First-principles data

MgAgAs-type PdErSb | DFT-r2SCAN | highest electromechanical coupling k² in the thickness-shear mode: 1.2 % | maximum clamped-film piezoelectric constant e_31,f: 0.35 C/m² | maximum energy harvesting figure of merit: 0.76 GPa
LaKSiSe4 (space group P2_1) | r2SCAN+rVV10 and r2SCAN | highest electromechanical coupling k² in the thickness-shear mode: 3.8 % | maximum clamped-film piezoelectric constant e_31,f: 0.27 C/m² | maximum energy harvesting figure of merit: 0.91 GPa
LaSr2F7 (space group P3m1) | DFT-r2SCAN | highest electromechanical coupling k² in the thickness-shear mode: 8.3 % | maximum clamped-film piezoelectric constant e_31,f: 0.79 C/m² | maximum energy harvesting figure of merit: 6.0 GPa
AlZnAsSe (space group R3m) | DFT-r2SCAN | highest electromechanical coupling k² in the thickness-shear mode: 0.1 % | maximum clamped-film piezoelectric constant e_31,f: 0.07 C/m² | maximum energy harvesting figure of merit: 0.1 GPa
BiSrO3 (space group R3) | DFT-r2SCAN | highest electromechanical coupling k² in the thickness-shear mode: 14.0 % | maximum clamped-film piezoelectric constant e_31,f: 1.91 C/m² | maximum energy harvesting figure of merit: 14.9 GPa
BaAg2SiSe2S2 (space group C2) | r2SCAN+rVV10 and r2SCAN | highest electromechanical coupling k² in the thickness-shear mode: 1.5 % | maximum clamped-film piezoelectric constant e_31,f: 0.25 C/m² | maximum energy harvesting figure of merit: 0.58 GPa
platinum disulfide (space group P6_3mc) | r2SCAN+rVV10 and r2SCAN | highest electromechanical coupling k² in the thickness-shear mode: 1.1 % | maximum clamped-film piezoelectric constant e_31,f: 0.08 C/m² | maximum energy harvesting figure of merit: 0.07 GPa
Y3LuO6 (space group C2) | DFT-r2SCAN | highest electromechanical coupling k² in the thickness-shear mode: 0.0 % | maximum clamped-film piezoelectric constant e_31,f: 0.04 C/m² | maximum energy harvesting figure of merit: 0.02 GPa